DFT results

monoclinic HfO2 (P21/c), Si on Hf's site next to interstitial N, charge -1, at a 4-fold site of O, C1 symmetry | r2SCAN | average distance between the defect Si atom and 3 neighboring O atoms 1.664 Å | N–O bond length at the defect 1.449 Å | total magnetic moment (spin contribution) 0 μB
monoclinic ZrO2 (P21/c), Si on Zr's site next to Ti on Zr's site, charge 0, C1 symmetry | RPBE at r2SCAN's lattice (remark: the structure may be metastable in r2SCAN) | average distance between the defect Si atom and 3 neighboring O atoms 1.665 Å
alpha-Al2O3 (R-3c), Si on Al's site, charge +1, C3 symmetry | HSE06 at r2SCAN's lattice | average distance between the defect Si atom and 3 neighboring O atoms 1.764 Å